Computed values

Formula; Space group; Method; D(E) averaged from about 0.2 eV below to about 0.2 eV above EF [states/eV per atom]; ⟨vF⟩ [10⁵ m/s]
YCu; Pm-3m; r2SCAN; 0.559; 6.216